When C49-titanium disilicide is calculated with r²SCAN (remark: not checked against measurements), the product ρλ of resistivity and mean free path (constant mean free path, along a) is 18.8 ×10⁻¹⁶ Ω m², the product ρλ of resistivity and mean free path (constant mean free path, along b) is 42.3 ×10⁻¹⁶ Ω m², the product ρλ of resistivity and mean free path (constant mean free path, along c) is 18.1 ×10⁻¹⁶ Ω m² and the product ρλ of resistivity and mean free path (constant mean free path, averaged over directions) is 22.7 ×10⁻¹⁶ Ω m².

We ran PBEsol on Ni2VAl (space group Fm-3m) (r2SCAN structure) (remark: the lattice has imaginary phonons at 295 K in one or more functionals) and found that its product ρλ of resistivity and mean free path (constant mean free path) is 10.3 ×10⁻¹⁶ Ω m².

We ran HSE06 on Ta<sub>3</sub>Ru<sub>5</sub>B<sub>2</sub> (space group P4/mbm) (after r2SCAN structural relaxation) and found that its product ρλ of resistivity and mean free path (constant mean free path, along a) is 279 ×10⁻¹⁶ Ω m², its product ρλ of resistivity and mean free path (constant mean free path, along c) is 15.1 ×10⁻¹⁶ Ω m² and its product ρλ of resistivity and mean free path (constant mean free path, from the conductivity's mean over directions) is 40.9 ×10⁻¹⁶ Ω m².

When gold (Au) is calculated with TASK (remark: not checked against measurements), the product ρλ of resistivity and mean free path (constant mean free path) is 8.50 ×10⁻¹⁶ Ω m².

We ran LAK on δ-zirconium dihydride (space group Fm-3m) (after r2SCAN structural relaxation) (remark: the lattice has imaginary phonons at 295 K in one or more functionals) and found that its product ρλ of resistivity and mean free path (constant mean free path) is 13.6 ×10⁻¹⁶ Ω m².

We ran r²SCAN on monoclinic Nb<sub>6</sub>C<sub>5</sub> (space group C2/m) (after r2SCAN structural relaxation, unit cell with c < a < b) and found that its product ρλ of resistivity and mean free path (constant mean free path, from the conductivity's mean over directions) is 16.4 ×10⁻¹⁶ Ω m².

We ran HSE06 on beta-zirconium monosilicide (space group Cmcm) (remark: not checked against measurements) and found that its product ρλ of resistivity and mean free path (constant mean free path, along a) is 26.7 ×10⁻¹⁶ Ω m², its product ρλ of resistivity and mean free path (constant mean free path, along b) is 24.2 ×10⁻¹⁶ Ω m², its product ρλ of resistivity and mean free path (constant mean free path, along c) is 21.3 ×10⁻¹⁶ Ω m² and its product ρλ of resistivity and mean free path (constant mean free path, averaged over directions) is 23.9 ×10⁻¹⁶ Ω m².

When BaSb2 (space group P21/m) (r2SCAN structure, axes b < a < c) is calculated with LAK (remark: without dispersion, so weakly bound layers or chains may lie too far apart; its Fermi surface is small, so slight doping could change this greatly), the product ρλ of resistivity and mean free path (constant mean free path, from the conductivity's mean over directions) is 550 ×10⁻¹⁶ Ω m².

We ran r²SCAN on ZrRhP (space group Pnma) (r2SCAN-relaxed structure, b < a < c) (remark: its Fermi surface is small, so slight doping could change this greatly) and found that its product ρλ of resistivity and mean free path (constant mean free path, along a) is 175 ×10⁻¹⁶ Ω m², its product ρλ of resistivity and mean free path (constant mean free path, along b) is 162 ×10⁻¹⁶ Ω m², its product ρλ of resistivity and mean free path (constant mean free path, along c) is 151 ×10⁻¹⁶ Ω m² and its product ρλ of resistivity and mean free path (constant mean free path, from the conductivity's mean over directions) is 162 ×10⁻¹⁶ Ω m².

When Y<sub>2</sub>Cu<sub>2</sub>In (space group P4/mbm) (after r2SCAN structural relaxation) is calculated with PBEsol, the product ρλ of resistivity and mean free path (constant mean free path, along a) is 16.8 ×10⁻¹⁶ Ω m², the product ρλ of resistivity and mean free path (constant mean free path, along c) is 9.68 ×10⁻¹⁶ Ω m² and the product ρλ of resistivity and mean free path (constant mean free path, from the conductivity's mean over directions) is 13.5 ×10⁻¹⁶ Ω m².

We ran r²SCAN with spin–orbit coupling on ScPtGa (space group Pnma) (r2SCAN-relaxed structure, b < a < c) and found that its product ρλ of resistivity and mean free path (constant mean free path, along a) is 10.1 ×10⁻¹⁶ Ω m², its product ρλ of resistivity and mean free path (constant mean free path, along b) is 14.6 ×10⁻¹⁶ Ω m², its product ρλ of resistivity and mean free path (constant mean free path, along c) is 27.4 ×10⁻¹⁶ Ω m² and its product ρλ of resistivity and mean free path (constant mean free path, from the conductivity's mean over directions) is 14.7 ×10⁻¹⁶ Ω m².

We ran HSE06 on Li<sub>2</sub>PdAl (space group F-43m) (after r2SCAN structural relaxation) and found that its product ρλ of resistivity and mean free path (constant mean free path) is 8.17 ×10⁻¹⁶ Ω m².